magnesium replacing one aluminum atom in the outermost layer of the (110) surface of CoAl terminated by aluminum and cobalt
functional: RPBE on rescaled rev-vdW-DF2 geometries
remark: the same calculation in rev-vdW-DF2 missed its lab check on pure metals
E_sub (Mg replacing Al, solid Mg and Al as references): 0.93 eV
seg. energy (ref. like site at depth 4.1 Å, negative favors this site): -0.55 eV

SiBr3I adsorbed on Si-terminated TiSi(210) (axes b < c < a)
functional: rev-vdW-DF2
remark: some starts fell apart, so it may be short-lived
ΔZPE_ads: 0.01 eV
total net Bader charge summed over the adsorbate atoms: -0.17 e
Δφ on adsorption at 0.97 nm² per adsorbate: -0.22 eV
harmonic ν_max of the adsorbate: 452 cm-1

corundum (Al₂O₃), palladium at the aluminum position
functional: r2SCAN
remark: the spin is unsure
Pd local moment for q = -1 (PAW sphere): 1.33 μB
Pd local moment for q = -2 (PAW sphere): 0.78 μB

surface reaction CH₂CHCHO_ads → CH₂CHCO_ads + H_ads on single-crystal Rh(111)
functional: rev-vdW-DF2
remark: not checked against measurements
reaction energy relative to isolated adsorbed species, without coadsorbate interactions: -0.25 eV

aqueous cleavage of the Si-As bond of SiH2(OH)-AsH2 (a cluster model of arsenic-doped silicon) by F⁻, 3 further explicit waters, etchant at 1 mol/L, associative path
functional: LC-ωPBE-D3(BJ)/SMD//B3LYP-D4
remark: this method missed its lab check
Gibbs free energy of the reactant complex relative to the separated reactants at 25 °C: 24.5 kJ/mol
Gibbs energy of activation Δ‡G for TS1 measured from the isolated reactants (formation of the Si-F bond, 25 °C): 51.8 kJ/mol
ΔG(INT1, adduct) at 25 °C relative to separated reactants: 34.3 kJ/mol
ΔG‡(TS2) with respect to the separated reactants for Si–As bond scission at 25 °C: 45.5 kJ/mol
free energy of intermediate 2, with the bond cleaved and a new group on the centre, relative to the isolated reactants at 25 °C: 36.2 kJ/mol
ΔG(separated reactants → H-transfer TS3) at 25 °C: 38.0 kJ/mol

gaseous WF4Cl⁻, triplet, anion of: chlorotetrafluorotungsten
functional: r2SCAN-D4//ωB97X-D3(BJ)
remark: the singlet is spin-contaminated, so the true gap is probably about twice this
ΔE(triplet → singlet) excluding zero-point energy: 0.22 eV

AlCl3 adsorbed on bare TiC(100), coverage 0.82 per nm², intact
functional: vdW-DF2
shortest Al_ads–C_surf bond distance: 2.03 angstrom

dissociative (e,2e) reaction of gas-phase C₂F₃Cl leading to neutral C₂F₃ and the Cl⁺ ion, parent molecule: chlorotrifluoroethylene
functional: CCSD(T)//ωB97X-D3(BJ)
thermodynamic threshold (T = 0 K): 17.02 eV